First-principles data

Calculations on an O atom (bonded to 1 In, 1 Ga and 1 Zn; 2.79 Å from the defect) at an O vacancy (charge 0; the missing O was bonded to 2 In, 1 Ga and 1 Zn; nearest metals In at 1.7 Å, Zn at 1.9 Å, In at 2.5 Å, Ga at 2.6 Å and Zn at 3.5 Å) in amorphous oxide with a metal composition of In:Ga:Zn = 4:2:3 with r2SCAN meta-GGA (remark: such values missed their lab check; a learned potential made the glass; it may ionize in a larger cell) yield a nuclear quadrupole coupling constant C_Q of ¹⁷O of 5.14 MHz and an asymmetry parameter of the nuclear quadrupole interaction of 0.62.
Calculations on an O atom (bonded to 2 In and 1 Ga at 1.83 to 2.14 Å) in amorphous In-Ga-Zn oxide (In:Ga:Zn = 4:1:1) (defect-free, quenched sample 2) with r²SCAN with semicore states (remark: such values missed their lab check; a learned potential made the glass) yield a nuclear quadrupole coupling constant C_Q of ¹⁷O of 4.70 MHz.